Computed values

- V_O–2F complex near the Si4O5N2/Si(001) interface, distance from interface 1 into the amorphous Si4O5N2: 1.5 Å: HISS (remark: one site in one model; not checked against measurements) Eb relative to 2 free F atoms (positive if bound), at fixed charge q = 0 10.21 eV, binding energy vs. 2 free F atoms (bound if > 0), Fermi energy at the valence-band maximum of Si 10.21 eV, binding energy relative to 2 atomic F (positive if bound), Fermi level at the center of the Si bandgap 10.21 eV, binding energy of 2 F atoms with respect to free atoms, positive for bound, Fermi level at the Si conduction-band edge 10.21 eV